Simulation summary

compound  space group  case  method  remark  result
orthorhombic CoNi2Pd  Cmmm  -  MACE-MPA-0 (machine-learned potential)  -  shear modulus (Hill average) 91.17 GPa; Young's modulus (Hill average) 236.5 GPa; Poisson's ratio (Hill average) 0.297; longitudinal speed of sound in a polycrystal 5.736 km/s; transverse speed of sound in a polycrystal 3.083 km/s; elastic Debye temperature 444.7 K
rhombohedral PtCu2Al  R-3m  -  PET-OMat-S (machine-learned potential)  -  shear modulus (Hill average) 40.20 GPa; Young's modulus (Hill average) 111.4 GPa; elastic constant C11 251.6 GPa; elastic constant C12 129.3 GPa; elastic constant C13 103.9 GPa; elastic constant C33 279.9 GPa
Pb2CGe  R3m  -  PET-OMAD-S (machine-learned potential)  -  shear modulus (Hill average) 18.51 GPa; Young's modulus (Hill average) 49.51 GPa; elastic constant C11 71.10 GPa; elastic constant C12 36.93 GPa; elastic constant C13 38.42 GPa; elastic constant C33 90.04 GPa
trigonal PbGe2Se3  P-3m1  -  PET-MAD-S 1.6 (machine-learned potential)  -  shear modulus (Hill average) 32.31 GPa; Young's modulus (Hill average) 81.12 GPa; elastic constant C11 96.16 GPa; elastic constant C12 27.55 GPa; elastic constant C13 41.61 GPa; elastic constant C33 83.74 GPa
SnSi3C4  R3m  -  SevenNet-0 (machine-learned potential)  -  shear modulus (Hill average) 16.83 GPa; Young's modulus (Hill average) 44.73 GPa; elastic constant C11 132.9 GPa; elastic constant C12 45.79 GPa; elastic constant C13 2.56 GPa; elastic constant C33 65.39 GPa
tetragonal AgGeAs  P4_2/mmc  -  PET-OMAD-S (machine-learned potential)  -  shear modulus (Hill average) 12.85 GPa; Young's modulus (Hill average) 36.22 GPa; elastic constant C11 137.9 GPa; elastic constant C12 42.78 GPa; elastic constant C13 38.67 GPa; elastic constant C33 95.76 GPa
tetragonal SrSnTi2O6  P4/mmm  -  DFT (PBEsol)  -  shear modulus (Hill average) 104.2 GPa; Young's modulus (Hill average) 264.0 GPa; elastic constant C11 333.7 GPa; elastic constant C12 115.5 GPa; elastic constant C13 116.2 GPa
monoclinic RuCo2NiSi8  Cm  -  SevenNet-0 (machine-learned potential)  doubtful: it relaxed to a cell whose proportions differ from the given one's by over 8%  shear modulus (Hill average) 19.05 GPa; Young's modulus (Hill average) 54.83 GPa; Poisson's ratio (Hill average) 0.439; longitudinal speed of sound in a polycrystal 5.797 km/s; transverse speed of sound in a polycrystal 1.915 km/s; elastic Debye temperature 273.3 K
hexagonal SrAu2  P6/mmm  -  PET-OMAD-S (machine-learned potential)  -  shear modulus (Hill average) 19.30 GPa; Young's modulus (Hill average) 52.07 GPa; elastic constant C11 117.6 GPa; elastic constant C12 86.33 GPa; elastic constant C13 35.95 GPa; elastic constant C33 50.53 GPa
trigonal ordered Hg0.5Cd0.5S0.75Se0.25  P3m1  -  Stillinger-Weber (force field)  -  shear modulus (Hill average) 29.94 GPa; Young's modulus (Hill average) 77.28 GPa; elastic constant C11 103.8 GPa; elastic constant C12 42.08 GPa; elastic constant C13 38.26 GPa; elastic constant C33 108.5 GPa
rhombohedral GaIn6As5Sb2  R3m  -  PET-MAD-S 1.6 (machine-learned potential)  -  shear modulus (Hill average) 23.56 GPa; Young's modulus (Hill average) 61.33 GPa; elastic constant C11 84.98 GPa; elastic constant C12 35.03 GPa; elastic constant C13 31.27 GPa; elastic constant C33 99.61 GPa
hexagonal CdIn2GeO6  P-6m2  -  MACE-MPA-0 (machine-learned potential)  -  shear modulus (Hill average) 27.47 GPa; Young's modulus (Hill average) 74.06 GPa; elastic constant C11 188.1 GPa; elastic constant C12 152.1 GPa; elastic constant C13 44.71 GPa; elastic constant C33 62.10 GPa
Sn4SSeTe2  P2/m  -  PET-MAD-S 1.6 (machine-learned potential)  -  shear modulus (Hill average) 23.06 GPa; Young's modulus (Hill average) 58.79 GPa
ScNiBi  F-43m  on the lattice of ScNiSb  PBEsol+U  -  shear modulus (Hill average) 70.07 GPa; Young's modulus (Hill average) 179.1 GPa; elastic constant C11 242.8 GPa; elastic constant C12 80.46 GPa; elastic constant C44 63.52 GPa; largest spin moment on one atom 0.000 μB
orthorhombic ordered CsTa0.5Nb0.5O3  Pmm2  -  MACE-MPA-0 (machine-learned potential)  -  shear modulus (Hill average) 25.62 GPa; Young's modulus (Hill average) 67.44 GPa; Poisson's ratio (Hill average) 0.316; longitudinal speed of sound in a polycrystal 4.154 km/s; transverse speed of sound in a polycrystal 2.154 km/s; elastic Debye temperature 268.4 K
monoclinic RuCu3Al8  C2  -  MACE-MPA-0 (machine-learned potential)  -  shear modulus (Hill average) 41.78 GPa; Young's modulus (Hill average) 111.6 GPa; Poisson's ratio (Hill average) 0.336; longitudinal speed of sound in a polycrystal 6.038 km/s; transverse speed of sound in a polycrystal 3.001 km/s; elastic Debye temperature 405.3 K